First-principles data

Ru(0001), with a quarter layer of O in hcp hollows (2×2), surface Ru atom (bonded to 9 Ru, and to O of the adsorbate; 1.2 Å below the adsorbate-free surface's top heavy atom) beside intact adsorbed MeOH, coverage 0.99 per nm² by r2SCAN ΔSCF on r2SCAN+rVV10 geometries => Ru 3d5/2 core-level binding energy relative to EF (calibrated against one experimental peak) 279.70 eV, binding energy offset of the ruthenium 3d5/2 photoemission peak from the substrate's own peak -0.29 eV, initial-state contribution to the substrate-referenced ruthenium 3d5/2 binding-energy shift -0.26 eV, ΔBE_final(Ru 3d5/2) vs. substrate peak -0.03 eV